Calculated properties

crystal & space group & system & theory & adsorption energy of H2O on a metal or metalloid ion [eV] & adsorption energy of NH3 on a metal or metalloid ion [eV] & adsorption energy of H2O on a metal or metalloid ion less that of NH3 [eV] \\
\hline
calcite-type GaBO3(10-14) slab & - & on: cation & DFT-r2SCAN & -1.25 & -1.51 & 0.27 \\
VO2(11-2) slab & C2/c & on: cation & r2SCAN+U & -1.01 & -1.35 & 0.35 \\
MnV2O7(100) slab & Pa-3 & on: cation & r2SCAN+U & -1.14 & -1.72 & 0.59 \\
Rh2Mo3O12(100) slab & C2/c & on: cation & r2SCAN+U & -1.53 & -2.28 & 0.75 \\
Fe2(SeO4)3 & R-3 & (01-12) surface, on: cation & r2SCAN+U & -1.34 & -1.64 & 0.30 \\
NiTi7O16(201) slab & P2_1/m & on: cation & DFT-r2SCAN & -1.09 & -1.81 & 0.73 \\
MnTi2O6(131) slab & Fddd & on: cation, u: Mn 0 & r2SCAN+U with 0 eV on Mn & -1.06 & -1.47 & 0.42 \\
CuVMoTeO8(20-1) slab & P-1 & on: cation & DFT-r2SCAN & -0.64 & -0.93 & 0.29 \\